Relaxed structures from a DFT study of interstitial B at the coincidence interface of B20 CoSi(001) with Ru(0001)

They can include metastable forms and reference structures, such as a clean host or a free molecule. Learned potentials proposed many of the starting structures, and made any amorphous part.

A periodic cell (BCo60Ru60Si60), relaxed in r2SCAN with the first 35 atoms held:
181
Lattice="8.7644 4.3822 0 -4.3822 8.7644 0 -0.4454 -0.5317 22.0139" pbc="T T T"
Ru 6.152 5.039 18.235
Ru -1.704 7.624 18.247
Ru 2.967 8.652 18.239
Ru 4.85 10.353 18.237
Ru 2.068 1.656 18.336
Ru 1.381 4.234 18.259
Ru 0.808 6.862 18.334
Ru 5.459 7.745 18.303
Ru 2.334 11.246 18.254
Ru 4.05 3.344 18.369
Ru -1.215 5.095 18.37
Ru 0.221 9.456 18.442
Ru -0.606 2.473 18.492
Ru -0.081 -0.174 18.567
Ru 3.491 5.972 18.563
Si 1.518 5.778 20.31
Si -2.846 5.906 20.283
Si 5.727 5.969 20.322
Co 2.265 7.986 20.345
Si 1.44 10.272 20.301
Co 2.367 3.61 20.377
Co -2.054 3.701 20.404
Co 6.685 3.731 20.366
Co -2.191 8.228 20.38
Si 1.256 1.531 20.461
Si 0.102 3.701 20.8
Si 4.454 8.05 20.829
Si 0.047 8.065 20.764
Si 4.497 3.641 21.019
Co -0.761 5.935 21.112
Si -4.341 8.024 21.062
Co 3.595 10.253 21.07
Co -0.853 1.538 21.203
Co 3.602 5.895 21.247
Co -0.76 10.262 21.161
Co 1.819 5.449 0.416
Co -2.573 5.507 0.396
Co 6.194 5.496 0.447
Co 1.823 9.845 0.392
Co 1.798 1.118 0.494
Si 2.711 3.32 0.506
Si -1.7 3.366 0.498
Si -1.677 7.737 0.455
Si 2.683 7.703 0.489
Si 2.707 12.095 0.466
Si -0.316 5.535 1.23
Si 4.067 9.908 1.229
Si -0.338 1.165 1.289
Co 4.957 3.279 1.339
Si 4.074 5.528 1.306
Co -3.833 7.67 1.328
Co 0.559 7.668 1.333
Si -0.302 9.898 1.254
Co 0.562 3.301 1.364
Co 4.949 7.685 1.361
Co -1.633 4.242 2.609
Co 2.751 4.224 2.622
Co 7.129 4.219 2.606
Si -2.5 6.372 2.637
Co -1.628 8.604 2.607
Co 2.748 8.609 2.597
Si 1.883 10.739 2.644
Si 1.879 1.991 2.676
Si 1.872 6.361 2.654
Si 6.258 6.372 2.67
Co -0.369 2.046 3.527
Co 4.024 2.042 3.519
Si 0.507 4.19 3.477
Si 4.898 4.178 3.477
Co -0.364 6.422 3.512
Co 4.015 6.421 3.526
Si -3.868 8.569 3.461
Si 0.514 8.564 3.461
Si 4.888 8.573 3.47
Co 4.018 10.808 3.505
Co 1.833 1.133 4.795
Si -1.679 3.374 4.846
Co -2.548 5.516 4.785
Co 1.833 5.513 4.802
Co 6.215 5.513 4.802
Si -1.669 7.757 4.835
Si 2.707 7.752 4.841
Co 1.837 9.895 4.788
Si 2.709 12.137 4.841
Si 2.71 3.372 4.858
Si 4.082 9.956 5.644
Si -0.3 1.196 5.661
Co 0.569 3.331 5.719
Co 4.948 3.334 5.718
Si -0.305 5.577 5.655
Si 4.075 5.566 5.667
Co -3.813 7.724 5.689
Co 0.576 7.707 5.699
Co 4.947 7.704 5.708
Si -0.296 9.954 5.652
Co -1.612 4.258 6.968
Co 2.769 4.256 6.997
Co 7.147 4.274 6.973
Si -2.486 6.423 7.017
Co 2.774 8.643 6.967
Co -1.598 8.653 6.953
Si 1.892 10.784 7.026
Si 1.903 2.02 7.062
Si 1.892 6.407 7.072
Si 6.278 6.405 7.062
Si 0.53 4.245 7.832
Si -3.816 8.621 7.812
Si 0.54 8.583 7.825
Si 4.899 8.593 7.829
Co 4.036 10.838 7.849
Co 4.028 2.042 7.9
Co -0.325 2.074 7.898
Si 4.905 4.213 7.862
Co 4.036 6.446 7.89
Co -0.371 6.472 7.869
Co -2.541 5.525 9.095
Co 1.93 9.908 9.146
Co 1.933 1.103 9.219
Si 7.19 3.489 9.204
Co 1.868 5.514 9.192
Co 6.256 5.533 9.223
Si -1.651 3.382 9.274
Si 2.697 3.342 9.393
Si 2.807 7.786 9.372
Si -1.598 7.723 9.552
Co 0.665 7.648 9.934
Co -3.769 7.736 9.905
Co 4.913 3.265 9.953
Co 0.512 3.458 9.999
Si -0.46 5.543 9.965
Si 4.074 5.575 10.013
Co 5.008 7.721 9.997
Si -0.214 9.767 9.995
Si 4.12 9.97 10.039
Si -0.174 1.204 10.053
B 2.149 11.12 10.797
Ru 2.991 4.36 11.721
Ru -1.704 3.563 11.842
Ru -2.317 6.225 11.826
Ru 2.399 7.048 11.917
Ru 3.478 1.84 12.047
Ru 0.443 5.292 12.049
Ru -2.898 8.825 11.993
Ru 1.757 9.554 11.989
Ru 3.844 11.467 12.016
Ru 0.929 2.618 12.146
Ru 7.573 5.335 12.108
Ru 5.088 6.203 12.085
Ru -0.307 7.963 12.085
Ru 4.445 8.795 12.121
Ru 5.594 3.631 12.208
Ru -1.218 5.041 14.046
Ru -0.028 -0.182 14.133
Ru -0.644 2.445 14.12
Ru 4.014 3.319 14.147
Ru 3.449 5.913 14.111
Ru 0.851 6.814 14.108
Ru -1.841 7.665 14.103
Ru 2.875 8.518 14.094
Ru 0.22 9.46 14.095
Ru 4.925 10.342 14.101
Ru 2.025 1.528 14.225
Ru 1.467 4.158 14.161
Ru 5.554 7.681 14.17
Ru 2.308 11.153 14.161
Ru 6.106 5.081 14.267
Ru 5.587 3.562 16.23
Ru 0.32 5.365 16.199
Ru -2.263 6.19 16.196
Ru -0.234 7.988 16.177
Ru 4.448 8.857 16.183
Ru 1.792 9.687 16.218
Ru 3.853 11.53 16.202
Ru 3.6 1.842 16.262
Ru 0.902 2.714 16.271
Ru -1.678 3.593 16.265
Ru 3 4.492 16.272
Ru 7.737 5.366 16.289
Ru 4.975 6.242 16.259
Ru 2.406 7.08 16.263
Ru -2.86 8.815 16.281

A periodic cell (BCo60Ru60Si60), relaxed in r2SCAN with the first 35 atoms held:
181
Lattice="8.7644 4.3822 0 -4.3822 8.7644 0 -0.4454 -0.5317 22.0139" pbc="T T T"
Ru 6.152 5.039 18.235
Ru -1.704 7.624 18.247
Ru 2.967 8.652 18.239
Ru 4.85 10.353 18.237
Ru 2.068 1.656 18.336
Ru 1.381 4.234 18.259
Ru 0.808 6.862 18.334
Ru 5.459 7.745 18.303
Ru 2.334 11.246 18.254
Ru 4.05 3.344 18.369
Ru -1.215 5.095 18.37
Ru 0.221 9.456 18.442
Ru -0.606 2.473 18.492
Ru -0.081 -0.174 18.567
Ru 3.491 5.972 18.563
Si 1.518 5.778 20.31
Si -2.846 5.906 20.283
Si 5.727 5.969 20.322
Co 2.265 7.986 20.345
Si 1.44 10.272 20.301
Co 2.367 3.61 20.377
Co -2.054 3.701 20.404
Co 6.685 3.731 20.366
Co -2.191 8.228 20.38
Si 1.256 1.531 20.461
Si 0.102 3.701 20.8
Si 4.454 8.05 20.829
Si 0.047 8.065 20.764
Si 4.497 3.641 21.019
Co -0.761 5.935 21.112
Si -4.341 8.024 21.062
Co 3.595 10.253 21.07
Co -0.853 1.538 21.203
Co 3.602 5.895 21.247
Co -0.76 10.262 21.161
Co 1.806 5.43 0.413
Co -2.588 5.486 0.394
Co 6.183 5.479 0.447
Co 1.808 9.823 0.389
Co 1.786 1.099 0.491
Si 2.697 3.299 0.504
Si -1.693 7.713 0.453
Si 2.664 7.68 0.486
Si 7.047 7.726 0.496
Si 2.692 12.071 0.462
Si -0.335 5.499 1.227
Si 4.047 9.872 1.227
Si -0.356 1.13 1.285
Co 4.943 3.244 1.335
Si 4.056 5.494 1.302
Co -3.849 7.633 1.321
Co 0.542 7.631 1.332
Si -0.321 9.862 1.251
Co 0.547 3.266 1.36
Co 4.931 7.649 1.361
Co -1.661 4.195 2.611
Co 2.727 4.179 2.62
Co 7.104 4.171 2.603
Si -2.531 6.32 2.639
Co -1.654 8.555 2.604
Co 2.722 8.562 2.598
Si 1.855 10.689 2.645
Si 1.852 1.942 2.674
Si 1.846 6.312 2.654
Si 6.231 6.323 2.67
Co -0.399 1.984 3.527
Co 3.998 1.978 3.517
Si 0.475 4.128 3.474
Si 4.868 4.116 3.473
Co -0.394 6.356 3.511
Co 3.986 6.359 3.53
Si -3.903 8.502 3.457
Si 0.483 8.499 3.46
Si 4.854 8.508 3.473
Co 3.989 10.742 3.508
Co 1.795 1.053 4.782
Si -1.722 3.294 4.848
Si 2.674 3.298 4.845
Co -2.593 5.439 4.789
Co 1.798 5.439 4.798
Co 6.174 5.44 4.794
Si -1.715 7.67 4.822
Si 2.669 7.676 4.84
Co 1.801 9.819 4.785
Si 2.665 12.058 4.837
Si -0.331 9.862 5.642
Si -0.349 1.1 5.65
Co 0.525 3.246 5.704
Co 4.909 3.244 5.709
Si -0.352 5.481 5.65
Si 4.04 5.478 5.667
Co -3.86 7.618 5.683
Co 0.536 7.609 5.694
Co 4.907 7.614 5.716
Si 4.032 9.867 5.655
Co -1.637 8.534 6.927
Si 1.857 1.911 6.997
Co -1.671 4.155 6.976
Co 2.731 4.157 6.987
Co 7.098 4.169 6.956
Si -2.55 6.314 7.038
Co 2.725 8.546 6.971
Si 1.849 10.7 7.043
Si 1.849 6.303 7.066
Si 6.22 6.278 7.08
Si 0.475 4.119 7.83
Si -3.932 8.466 7.802
Si 0.483 8.466 7.824
Si 4.839 8.487 7.838
Co -0.391 1.941 7.885
Co 3.983 1.934 7.883
Si 4.889 4.09 7.88
Co -0.414 6.336 7.864
Co 3.996 6.326 7.895
Co 3.95 10.737 7.891
Co 1.883 0.933 9.058
Co -2.607 5.397 9.122
Co 1.829 9.775 9.132
Co 1.82 5.408 9.187
Si -1.717 3.22 9.264
Si 2.682 3.296 9.261
Co 6.217 5.338 9.279
Si 2.734 7.671 9.339
Si -1.631 7.593 9.462
Si 2.674 11.972 9.697
Co 0.598 7.509 9.948
Co -3.794 7.574 9.897
Si -0.213 0.998 9.99
Co 4.805 3.141 10.008
Co 0.511 3.25 9.968
Si -0.512 5.379 9.957
Si 4.034 5.472 10.038
Co 4.929 7.617 10.002
Si -0.291 9.676 10.011
Si 4 9.84 10.051
B 1.917 1.838 10.788
Ru -1.649 3.619 11.719
Ru 3.007 4.457 11.883
Ru -2.313 6.291 11.862
Ru 2.4 7.14 11.911
Ru 1.832 9.752 11.896
Ru 0.485 5.358 12.017
Ru -2.905 8.843 11.968
Ru 3.839 11.522 12.039
Ru 3.59 1.893 12.071
Ru 5.676 3.656 12.129
Ru 7.577 5.388 12.089
Ru 5.108 6.24 12.093
Ru -0.242 8.025 12.1
Ru 4.484 8.839 12.121
Ru 0.889 2.772 12.273
Ru -0.012 -0.135 14.115
Ru 4.057 3.376 14.145
Ru -1.205 5.073 14.056
Ru 3.463 5.965 14.096
Ru 0.86 6.849 14.115
Ru -1.809 7.711 14.093
Ru 2.868 8.576 14.06
Ru 0.271 9.489 14.117
Ru 4.952 10.377 14.106
Ru 2.304 11.198 14.121
Ru 2.054 1.558 14.226
Ru -0.684 2.464 14.177
Ru 1.486 4.239 14.207
Ru 5.578 7.703 14.174
Ru 6.114 5.098 14.261
Ru 5.603 3.576 16.221
Ru 0.318 5.393 16.208
Ru -2.255 6.213 16.195
Ru -0.22 8.014 16.199
Ru 4.449 8.872 16.163
Ru 1.811 9.719 16.213
Ru 3.858 11.55 16.188
Ru -1.024 0.996 16.296
Ru 3.617 1.866 16.253
Ru 0.908 2.731 16.277
Ru -1.678 3.62 16.271
Ru 3.02 4.519 16.296
Ru 4.984 6.259 16.26
Ru 2.414 7.11 16.256
Ru -2.849 8.833 16.278

A periodic cell (BCo60Ru60Si60), relaxed in r2SCAN with the first 35 atoms held:
181
Lattice="8.7644 4.3822 0 -4.3822 8.7644 0 -0.4454 -0.5317 22.0139" pbc="T T T"
Ru 6.152 5.039 18.235
Ru -1.704 7.624 18.247
Ru 2.967 8.652 18.239
Ru 4.85 10.353 18.237
Ru 2.068 1.656 18.336
Ru 1.381 4.234 18.259
Ru 0.808 6.862 18.334
Ru 5.459 7.745 18.303
Ru 2.334 11.246 18.254
Ru 4.05 3.344 18.369
Ru -1.215 5.095 18.37
Ru 0.221 9.456 18.442
Ru -0.606 2.473 18.492
Ru -0.081 -0.174 18.567
Ru 3.491 5.972 18.563
Si 1.518 5.778 20.31
Si -2.846 5.906 20.283
Si 5.727 5.969 20.322
Co 2.265 7.986 20.345
Si 1.44 10.272 20.301
Co 2.367 3.61 20.377
Co -2.054 3.701 20.404
Co 6.685 3.731 20.366
Co -2.191 8.228 20.38
Si 1.256 1.531 20.461
Si 0.102 3.701 20.8
Si 4.454 8.05 20.829
Si 0.047 8.065 20.764
Si 4.497 3.641 21.019
Co -0.761 5.935 21.112
Si -4.341 8.024 21.062
Co 3.595 10.253 21.07
Co -0.853 1.538 21.203
Co 3.602 5.895 21.247
Co -0.76 10.262 21.161
Co 1.819 5.431 0.414
Co -2.574 5.489 0.396
Co 6.196 5.479 0.446
Co 1.823 9.827 0.391
Co 1.799 1.1 0.493
Si 2.71 3.301 0.506
Si -1.679 7.719 0.456
Si 2.68 7.685 0.488
Si 7.062 7.731 0.499
Si 2.706 12.075 0.465
Si -0.318 5.504 1.229
Si 4.066 9.878 1.229
Si -0.339 1.134 1.288
Co 4.96 3.245 1.339
Si 4.074 5.496 1.302
Co -3.832 7.638 1.327
Co 0.559 7.635 1.336
Si -0.303 9.867 1.253
Co 0.564 3.268 1.365
Co 4.95 7.652 1.365
Co -1.633 4.199 2.614
Co 2.758 4.179 2.624
Co 7.135 4.174 2.61
Si -2.502 6.33 2.641
Co -1.627 8.562 2.611
Co 2.75 8.567 2.601
Si 1.886 10.696 2.649
Si 1.88 1.945 2.681
Si 1.873 6.316 2.651
Si 6.26 6.326 2.672
Co -0.366 1.988 3.533
Co 4.03 1.981 3.523
Si 0.505 4.131 3.476
Si 4.904 4.117 3.479
Co -0.365 6.366 3.515
Co 4.02 6.361 3.528
Si -3.869 8.512 3.468
Si 0.514 8.509 3.465
Si 4.887 8.518 3.476
Co 4.022 10.754 3.513
Co 1.834 1.063 4.8
Si -1.681 3.303 4.848
Co 1.839 5.436 4.788
Co 6.226 5.44 4.797
Co -2.55 5.453 4.791
Si -1.67 7.691 4.841
Si 2.71 7.684 4.83
Co 1.843 9.83 4.792
Si 2.715 3.294 4.856
Si 2.712 12.066 4.857
Si -0.313 5.491 5.647
Si -0.302 1.115 5.67
Co 0.572 3.246 5.714
Co 4.958 3.24 5.721
Si 4.092 5.466 5.651
Co -3.813 7.645 5.71
Co 0.578 7.627 5.697
Co 4.954 7.623 5.708
Si -0.29 9.875 5.66
Si 4.083 9.887 5.658
Co 2.797 4.143 6.99
Co -1.623 4.164 6.971
Co 7.163 4.178 6.992
Si -2.488 6.342 7.027
Si 1.889 6.261 7.002
Co -1.597 8.574 6.965
Co 2.766 8.552 6.953
Si 1.912 1.934 7.071
Si 6.289 6.29 7.072
Si 1.906 10.707 7.066
Si 0.522 4.132 7.818
Si -3.841 8.541 7.839
Si 0.538 8.492 7.83
Si 4.889 8.509 7.822
Co 4.049 1.935 7.925
Co -0.334 1.979 7.915
Si 4.941 4.074 7.899
Co 4.089 6.277 7.852
Co -0.365 6.371 7.855
Co 4.019 10.78 7.902
Si 2.721 7.522 9.04
Co -2.534 5.428 9.092
Co 1.871 5.372 9.145
Co 1.964 1.021 9.221
Co 1.947 9.734 9.202
Si -1.697 3.249 9.29
Co 6.279 5.369 9.282
Si 2.712 3.236 9.463
Si -1.556 7.642 9.535
Si 2.76 12.024 9.605
Si -0.463 5.419 9.934
Co 0.683 7.5 9.945
Co -3.711 7.694 9.919
Co 4.907 3.131 10.021
Co 0.501 3.361 9.994
Si 4.1 5.44 10.012
Co 4.92 7.629 9.977
Si -0.185 9.675 10.042
Si -0.15 1.101 10.052
Si 4.239 10.012 10.064
B 2.874 8.609 10.714
Ru -1.752 3.611 11.782
Ru 2.952 4.431 11.79
Ru -2.307 6.274 11.834
Ru 3.474 1.876 12.048
Ru 0.428 5.355 12.031
Ru 2.364 7.06 11.999
Ru -2.897 8.865 12.007
Ru 1.724 9.825 11.954
Ru 3.813 11.553 12.036
Ru 7.552 5.383 12.099
Ru 5.073 6.225 12.096
Ru -0.303 8.013 12.083
Ru 4.46 8.857 12.118
Ru 0.932 2.653 12.156
Ru 5.657 3.668 12.151
Ru -1.228 5.068 14.048
Ru -0.03 -0.144 14.137
Ru -0.652 2.482 14.116
Ru 4.033 3.359 14.123
Ru 3.454 5.948 14.117
Ru 0.834 6.858 14.119
Ru -1.83 7.696 14.104
Ru 2.849 8.571 14.115
Ru 0.225 9.495 14.096
Ru 4.929 10.387 14.107
Ru 2.298 11.205 14.136
Ru 2.031 1.563 14.222
Ru 1.456 4.194 14.154
Ru 5.556 7.697 14.173
Ru 6.098 5.106 14.27
Ru 3.604 1.864 16.247
Ru 5.587 3.578 16.223
Ru 0.314 5.382 16.198
Ru -2.263 6.207 16.196
Ru -0.233 8.013 16.202
Ru 4.444 8.874 16.167
Ru 1.79 9.719 16.219
Ru 3.854 11.55 16.207
Ru 0.9 2.731 16.27
Ru -1.681 3.613 16.264
Ru 3 4.507 16.272
Ru 7.733 5.389 16.281
Ru 4.973 6.256 16.27
Ru 2.403 7.097 16.272
Ru -2.857 8.836 16.278

A periodic cell (BCo60Ru60Si60), relaxed in r2SCAN with the first 35 atoms held:
181
Lattice="8.7644 4.3822 0 -4.3822 8.7644 0 -0.4454 -0.5317 22.0139" pbc="T T T"
Ru 6.152 5.039 18.235
Ru -1.704 7.624 18.247
Ru 2.967 8.652 18.239
Ru 4.85 10.353 18.237
Ru 2.068 1.656 18.336
Ru 1.381 4.234 18.259
Ru 0.808 6.862 18.334
Ru 5.459 7.745 18.303
Ru 2.334 11.246 18.254
Ru 4.05 3.344 18.369
Ru -1.215 5.095 18.37
Ru 0.221 9.456 18.442
Ru -0.606 2.473 18.492
Ru -0.081 -0.174 18.567
Ru 3.491 5.972 18.563
Si 1.518 5.778 20.31
Si -2.846 5.906 20.283
Si 5.727 5.969 20.322
Co 2.265 7.986 20.345
Si 1.44 10.272 20.301
Co 2.367 3.61 20.377
Co -2.054 3.701 20.404
Co 6.685 3.731 20.366
Co -2.191 8.228 20.38
Si 1.256 1.531 20.461
Si 0.102 3.701 20.8
Si 4.454 8.05 20.829
Si 0.047 8.065 20.764
Si 4.497 3.641 21.019
Co -0.761 5.935 21.112
Si -4.341 8.024 21.062
Co 3.595 10.253 21.07
Co -0.853 1.538 21.203
Co 3.602 5.895 21.247
Co -0.76 10.262 21.161
Co 1.804 5.44 0.412
Co -2.588 5.498 0.393
Co 6.182 5.489 0.444
Co 1.807 9.835 0.389
Co 1.784 1.109 0.491
Si 2.695 3.309 0.502
Si -1.693 7.726 0.452
Si 2.664 7.691 0.483
Si 7.049 7.738 0.493
Si 2.692 12.082 0.46
Si -0.335 5.519 1.226
Si 4.047 9.891 1.224
Si -0.356 1.149 1.284
Co 4.939 3.263 1.33
Si 4.054 5.511 1.3
Co -3.85 7.654 1.32
Co 0.538 7.652 1.328
Si -0.323 9.88 1.25
Co 0.545 3.287 1.357
Co 4.93 7.671 1.353
Co -1.661 4.224 2.602
Co 2.719 4.204 2.614
Co 7.102 4.197 2.596
Si 1.84 6.338 2.648
Si -2.529 6.351 2.634
Co -1.658 8.583 2.603
Co 2.715 8.588 2.59
Si 1.851 10.715 2.637
Si 1.848 1.967 2.673
Si 6.23 6.352 2.658
Co -0.399 2.02 3.52
Co 3.99 2.01 3.511
Si 4.861 4.148 3.462
Si 0.474 4.163 3.47
Co -0.396 6.396 3.511
Co 3.979 6.394 3.514
Si -3.9 8.538 3.455
Si 0.477 8.534 3.456
Si 4.853 8.549 3.459
Co 3.987 10.779 3.495
Co 1.792 1.099 4.79
Si 2.659 3.331 4.845
Si -1.717 3.352 4.827
Co -2.588 5.49 4.78
Co 1.785 5.479 4.795
Co 6.173 5.48 4.773
Si -1.712 7.723 4.835
Si 2.657 7.714 4.828
Co 1.79 9.859 4.778
Si 2.664 12.096 4.819
Si -0.339 1.151 5.645
Si 4.023 5.524 5.643
Si 4.035 9.919 5.632
Co 0.523 3.286 5.713
Co 4.895 3.279 5.687
Si -0.35 5.539 5.657
Co -3.854 7.679 5.686
Co 0.527 7.665 5.7
Co 4.894 7.681 5.677
Si -0.348 9.91 5.65
Co 7.114 4.209 6.928
Co 2.721 8.594 6.948
Co -1.664 4.224 6.958
Co 2.703 4.204 6.974
Si -2.535 6.387 7.03
Si 6.241 6.377 6.954
Co -1.652 8.618 6.956
Si 1.838 10.734 7.007
Si 1.843 1.97 7.084
Si 1.828 6.35 7.077
Si 4.81 4.131 7.801
Si 0.479 4.185 7.833
Si 0.471 8.526 7.832
Si 4.842 8.545 7.816
Si -3.886 8.562 7.822
Co 3.982 10.78 7.838
Co -0.395 2.01 7.89
Co 3.964 2.004 7.938
Co -0.429 6.419 7.888
Co 3.974 6.402 7.854
Co 6.146 5.429 8.995
Co -2.629 5.477 9.108
Co 1.844 9.833 9.099
Si -1.734 3.326 9.236
Co 1.816 5.427 9.21
Si 2.695 12.08 9.227
Co 1.866 1.026 9.25
Si 2.746 7.728 9.323
Si 2.66 3.253 9.513
Si -1.662 7.674 9.679
Co 0.629 7.564 9.946
Co -3.886 7.661 9.916
Si -0.306 1.096 10.027
Co 4.934 3.251 9.985
Co 0.422 3.358 9.976
Si -0.542 5.448 9.961
Si 4.045 5.551 9.983
Co 4.94 7.666 9.988
Si -0.216 9.725 10.031
Si 3.975 9.917 10.062
B 6.15 4.84 10.822
Ru -1.69 3.584 11.815
Ru 2.988 4.425 11.752
Ru -2.295 6.254 11.831
Ru 2.417 7.103 11.914
Ru 1.869 9.735 11.867
Ru 3.514 1.892 12.047
Ru 0.474 5.336 12.004
Ru -2.888 8.846 11.974
Ru 0.951 2.645 12.146
Ru 5.061 6.216 12.1
Ru -0.258 8.012 12.09
Ru 4.481 8.822 12.123
Ru 3.868 11.468 12.09
Ru 7.666 5.336 12.188
Ru 5.625 3.526 12.271
Ru -1.196 5.062 14.045
Ru 3.453 5.937 14.113
Ru 0.867 6.834 14.099
Ru -1.807 7.689 14.092
Ru 2.869 8.546 14.067
Ru 0.268 9.496 14.09
Ru 4.957 10.357 14.123
Ru 0.009 -0.188 14.17
Ru 2.039 1.538 14.212
Ru -0.625 2.491 14.15
Ru 3.993 3.354 14.18
Ru 1.474 4.187 14.151
Ru 5.592 7.692 14.174
Ru 2.368 11.148 14.181
Ru 6.114 5.086 14.272
Ru 5.595 3.566 16.228
Ru 0.327 5.378 16.197
Ru -2.246 6.201 16.198
Ru -0.217 8 16.178
Ru 4.451 8.859 16.166
Ru 1.804 9.698 16.219
Ru 3.874 11.542 16.229
Ru -1.02 0.996 16.293
Ru 3.608 1.848 16.251
Ru 0.918 2.724 16.27
Ru -1.673 3.604 16.28
Ru 3.001 4.514 16.291
Ru 4.98 6.251 16.267
Ru 2.411 7.097 16.261
Ru -2.838 8.827 16.28

A periodic cell (BCo60Ru60Si60), relaxed in r2SCAN with the first 35 atoms held:
181
Lattice="8.7644 4.3822 0 -4.3822 8.7644 0 -0.4454 -0.5317 22.0139" pbc="T T T"
Ru 6.152 5.039 18.235
Ru -1.704 7.624 18.247
Ru 2.967 8.652 18.239
Ru 4.85 10.353 18.237
Ru 2.068 1.656 18.336
Ru 1.381 4.234 18.259
Ru 0.808 6.862 18.334
Ru 5.459 7.745 18.303
Ru 2.334 11.246 18.254
Ru 4.05 3.344 18.369
Ru -1.215 5.095 18.37
Ru 0.221 9.456 18.442
Ru -0.606 2.473 18.492
Ru -0.081 -0.174 18.567
Ru 3.491 5.972 18.563
Si 1.518 5.778 20.31
Si -2.846 5.906 20.283
Si 5.727 5.969 20.322
Co 2.265 7.986 20.345
Si 1.44 10.272 20.301
Co 2.367 3.61 20.377
Co -2.054 3.701 20.404
Co 6.685 3.731 20.366
Co -2.191 8.228 20.38
Si 1.256 1.531 20.461
Si 0.102 3.701 20.8
Si 4.454 8.05 20.829
Si 0.047 8.065 20.764
Si 4.497 3.641 21.019
Co -0.761 5.935 21.112
Si -4.341 8.024 21.062
Co 3.595 10.253 21.07
Co -0.853 1.538 21.203
Co 3.602 5.895 21.247
Co -0.76 10.262 21.161
Co 1.812 5.433 0.413
Co -2.58 5.49 0.394
Co 6.189 5.481 0.444
Co 1.815 9.827 0.388
Co 1.792 1.101 0.491
Si 2.703 3.302 0.504
Si -1.686 7.718 0.452
Si 2.671 7.684 0.485
Si 7.055 7.731 0.495
Si 2.698 12.075 0.461
Si -0.326 5.506 1.226
Si -0.313 9.867 1.25
Si 4.056 9.878 1.224
Si -0.347 1.136 1.284
Co 4.95 3.249 1.333
Si 4.064 5.499 1.3
Co -3.84 7.64 1.32
Co 0.549 7.637 1.331
Co 0.556 3.272 1.36
Co 4.941 7.656 1.358
Co -1.645 4.205 2.607
Co 2.738 4.185 2.618
Co 7.119 4.177 2.599
Si -2.514 6.332 2.636
Co -1.641 8.563 2.605
Co 2.733 8.569 2.595
Si 1.867 10.695 2.64
Si 1.865 1.949 2.674
Si 1.858 6.32 2.652
Si 6.245 6.332 2.662
Co -0.381 1.994 3.522
Co 4.009 1.983 3.514
Si 0.493 4.139 3.473
Si 4.879 4.122 3.467
Co -0.378 6.37 3.513
Co 3.999 6.369 3.522
Si -3.883 8.512 3.456
Si 0.496 8.509 3.46
Si 4.87 8.522 3.466
Co 4.005 10.752 3.498
Co 1.818 1.066 4.787
Si -1.695 3.318 4.831
Si 2.687 3.303 4.847
Co 6.196 5.449 4.777
Co -2.569 5.459 4.783
Co 1.814 5.451 4.798
Si -1.689 7.692 4.836
Si 2.683 7.686 4.835
Co 1.814 9.828 4.782
Si 2.683 12.063 4.82
Si -0.313 1.116 5.642
Si 4.056 9.886 5.641
Co 4.921 3.242 5.693
Co 0.554 3.255 5.709
Si -0.324 5.506 5.654
Si 4.054 5.487 5.653
Co -3.83 7.637 5.69
Co 0.554 7.629 5.702
Co 4.923 7.639 5.695
Si -0.32 9.873 5.652
Co 7.157 4.157 6.922
Co -1.638 4.185 6.954
Co 2.748 4.167 6.981
Si -2.512 6.348 7.036
Si 6.269 6.311 6.973
Co -1.625 8.574 6.959
Co 2.753 8.559 6.958
Si 1.869 10.7 7.026
Si 1.879 1.931 7.072
Si 1.872 6.319 7.08
Si 4.854 4.067 7.837
Si 0.527 4.159 7.819
Si -3.861 8.521 7.823
Si 0.503 8.482 7.837
Si 4.865 8.504 7.824
Co 3.995 1.943 7.923
Co -0.342 1.97 7.871
Co 4.013 6.347 7.878
Co -0.395 6.376 7.884
Co 3.999 10.753 7.866
Co 6.272 5.342 8.995
Co -2.594 5.431 9.113
Co 1.88 9.77 9.115
Co 1.914 0.992 9.239
Si -1.659 3.312 9.173
Co 1.877 5.392 9.206
Si 2.791 7.664 9.357
Si 2.724 12.007 9.398
Si 2.698 3.223 9.498
Si -1.615 7.635 9.636
Co -3.814 7.63 9.912
Si -0.236 1.056 10.024
Co 4.925 3.148 10.001
Co 0.481 3.338 9.964
Si -0.496 5.415 9.953
Si 4.16 5.447 10.004
Co 0.659 7.51 9.956
Co 5.007 7.602 9.981
Si -0.192 9.678 10.044
Si 4.023 9.888 10.056
B 6.409 6.234 10.691
Ru -1.699 3.615 11.725
Ru 2.998 4.437 11.77
Ru -2.304 6.273 11.839
Ru 1.848 9.751 11.885
Ru 3.495 1.892 12.047
Ru 0.463 5.355 12.018
Ru 2.385 7.119 11.957
Ru -2.895 8.86 11.978
Ru 0.964 2.663 12.143
Ru 5.668 3.646 12.149
Ru -0.271 8.017 12.087
Ru 4.451 8.843 12.11
Ru 3.827 11.531 12.05
Ru 7.632 5.381 12.18
Ru 5.003 6.27 12.197
Ru -0.619 2.492 14.15
Ru 4.048 3.371 14.118
Ru -1.207 5.07 14.066
Ru 0.854 6.849 14.114
Ru -1.821 7.697 14.093
Ru 2.861 8.568 14.073
Ru 0.253 9.498 14.085
Ru 4.938 10.37 14.102
Ru 2.303 11.196 14.128
Ru 0.002 -0.177 14.173
Ru 2.031 1.553 14.212
Ru 1.464 4.184 14.153
Ru 3.394 5.949 14.176
Ru 5.574 7.727 14.201
Ru 6.107 5.095 14.27
Ru 3.607 1.862 16.24
Ru 5.594 3.574 16.225
Ru 0.322 5.381 16.204
Ru -2.26 6.207 16.197
Ru -0.228 8.01 16.183
Ru 4.44 8.877 16.171
Ru 1.8 9.716 16.21
Ru 3.854 11.539 16.204
Ru -1.024 0.998 16.288
Ru 0.913 2.728 16.278
Ru -1.669 3.612 16.277
Ru 3.001 4.5 16.284
Ru 4.971 6.254 16.265
Ru 2.397 7.115 16.272
Ru -2.845 8.833 16.279
